crystal	system	functional	remark	core-level Ir 4f7/2 binding energy (from the Fermi level, calibrated to one measured line) [eV]	core-level Ir 4f7/2 binding-energy shift (relative to the substrate's own line) [eV]
bare Ir(111)	surface Ir atom (bonded to 9 Ir, and to O of the adsorbate; 0.1 Å above the adsorbate-free surface's top heavy atom; one of 3 alike) beside reacted N2O (split into N2 (on Ir) and O (on Ir)), coverage 0.98 per nm²	RPBE ΔSCF on r2SCAN+rVV10 geometries	other products may be lower	60.57	-0.24